Calculated properties

Within r2SCAN+rVV10, the reaction O-Pd(acac)* + N2H4 → O-Pd(NHNH2)* + Hacac (co-reactant's ligand exchange; following O-H* + Pd(acac)2 → O-Pd(acac)* + Hacac; the grafted Pd is bonded to one O and one OH of the surface) on SiO2(101) (α-cristobalite, 4.9 single silanols/nm²) (slab area 1.63 nm² per cell) is found to have a H-O distance at the transition state (a bond that the reaction forms) of 1.03 Å, a Pd-N distance at the transition state (a bond that the reaction forms) of 1.98 Å, a N-H distance at the transition state (a bond that the reaction breaks) of 1.78 Å, a Pd-O distance at the transition state (a bond that the reaction breaks, shorter of two) of 2.06 Å and a Pd-O distance at the transition state (a bond that the reaction breaks, longer of two) of 2.10 Å.
The reaction OH* + phenol → OPh* + H2O (surface group's replacement) on β-Ga2O3(010), hydroxylated, terminal OH 5.8 nm⁻², bridging OH 5.8 nm⁻² (periodic surface cell, 1.37 nm²) was studied in r2SCAN+rVV10, where its H-O distance at the transition state (a bond that the reaction forms) equals 1.20 Å, its Ga-O distance at the transition state (a bond that the reaction forms) equals 2.09 Å, its O-H distance at the transition state (a bond that the reaction breaks) equals 1.22 Å, its Ga-O distance at the transition state (a bond that the reaction breaks) equals 2.07 Å and its lower bound on the transition state's imaginary frequency equals 748 cm-1.